Q: What does r2SCAN+rVV10 give for 1L-WSe2 in contact with Zn(10-10)?
A: The vacuum level with the sheet relative to that without it is -0.026 eV.